Computed values

DFT (LDA) predicts that a sheet of α-SnO (space group P4/nmm) (2 layers) has an ionisation energy of 4.77 eV. In experiments on SnO (P4/nmm), the ionisation energy is 4.65 eV (film, p-type, measured in air, photoelectron spectroscopy in air).
DFT-PBEsol predicts that Al3In5Ga2As4Sb6 (space group Pm) has a mixing energy relative to In4GaAs2Sb3 and Al4GaAs2Sb3 in the Cm structure of 5.099 meV per atom.
MACE-MPA-0 (machine-learned potential) predicts that CNNbTa (space group Cm) has a softest optical mode frequency at q = 0 (negative if unstable) of 152.2 cm-1.
DFT-PBE predicts that the (001) surface of MgO (space group Pm-3n) (3.8 Å film) has a specific surface energy of 2.28 J/m^2. When MgO (Fm-3m) is measured, the surface energy is 1.2 J/m² ((001) face, extrapolated to 0 K, cleavage or contact angle).